DFT results

| crystal | symmetry | case | functional | remark | electron work function [eV] |
|---|---|---|---|---|---|
| Ni3 Pt1(10-10) | R-3m | 5.3 Å film | r²SCAN | - | 4.75 |
| HfZrS2Se2 | - | Bi substituting for Se (site 1 of 4) in a sheet, 1 in 12 | SOGGA | - | 5.30 |
| Au2 Mg4 Ni1(10-10) | R-3m | 6.4 Å film | vdW-DF-cx | - | 3.30 |
| Fe3 Ga2 Nb1(10-10) | P-3m1 | 10.7 Å film | GGA-PBEsol | - | 4.08 |
| Fe1 P1 Re1 | - | (010)-oriented film, about 8 Å thick, with Ru for the outermost Fe | r²SCAN | - | 4.94 |
| W3Ag | Immm | (010) surface, 6.6 Å film | r²SCAN | - | 5.03 |
| Ag4 Cu1(100) | Cmcm | 4.0 Å film | HSEsol | - | 4.47 |
| Au3 Bi2 Sb1(100) | Cmcm | 6.8 Å film | GGA-PBEsol | - | 4.22 |
| Pd2 Si1 Y1(10-10) | P63/mmc | 7.3 Å film | AM05 | - | 3.24 |
| trinickel aluminide (Ni3Al) | Pmmn | (100) facet, 6.1 Å film | GGA-PBEsol | - | 5.06 |
| Al1 In2 La6(10-10) | P-62m | 21.9 Å film | GGA-PBEsol | - | 2.91 |
| Al2 Au1 Sc3(110) | P4/mmm | 7.2 Å film | r2SCAN+SOC | - | 3.98 |
| Ta2AuAl | - | (110) film, about 8 Å thick, with In for the outermost Al | GGA-PBEsol | - | 4.54 |
| B2 DyAl(110) | - | 5.0 Å film | GGA-PBEsol | - | 3.01 |
| Cu1 Ni2 Sn4(0001) | R-3m | 8.6 Å film | r²SCAN | - | 4.23 |
| Co1 Ni1 P2 Sr1(100) | I-4m2 | 5.7 Å film | HSE | doubtful | 3.55 |
| Mn1 Rh3 Sc2(010) | Cmmm | 19.7 Å film | optB88-vdW | - | 3.71 |
| Nb6WPd | I4/mmm | (100) surface, 11.4 Å film | HSE12 | - | 4.35 |
| Ge1 Ta1 Ti1(001) | I4/mmm | 14.1 Å film | HSE | - | 3.62 |
| Pt2Au | - | (0001) film, about 14 Å thick ({111} on the underlying cubic axes), with Ir for the outermost Pt | LDA | - | 6.20 |
| As1 Rh1 Ti1 | - | (110)-oriented film, about 8 Å thick (on the ordered crystal's own axes), with Bi for the outermost As | LDA | doubtful | 4.39 |
| Ag1 Al1 | - | (100)-oriented film, about 9 Å thick ({110} on the underlying cubic axes), with Ga for the outermost Al | vdW-DF2 | - | 4.58 |
| Br1 H1 Hf1 S1 | - | Hf-site Nb in a sheet, 1 in 9 | GGA-PBEsol | doubtful | 4.99 |
| Ir2 Mg1 Sc3 | - | (110)-oriented film, about 9 Å thick (on the ordered crystal's own axes), with Ni for the outermost Ir | HSE | doubtful: this k-mesh is coarse for a metal | 3.58 |